First-principles data

HSE06 gives Zr on Si's site next to a vacancy of O in alpha-quartz SiO2 (P3221) (net spin 0 μB at charge +2 and 1 μB at charge +1, in a metastable form at charge +2) (remark: one charge is never the lowest (negative U)) a (+1/+2) CTL above the VBM of 3.28 eV and a (+1/+2) CTL below the CBM of 4.54 eV.